DFT results

According to r2SCAN+D3(BJ), Zr3SeS5 (R3, #146) (+1% isotropic strain within the (0001) plane) has a lowest optical phonon at the zone centre (negative if imaginary) of 64.89 cm⁻¹. At the r2SCAN level, Mg2CuGaTe4 (I-42m) shows a volume of 30.5 Å³ per atom. According to CHGNet 0.3.0 (machine-learned potential), B2 RhAl (Pm-3m) (-3% biaxial strain in the (110) plane) has a volume of 13.2 Å³ per atom. At the HSE06 level, Ca3AuN (Pm-3m, #221) (remark: without LO-TO splitting) shows a highest zone-center phonon frequency of 322 cm⁻¹.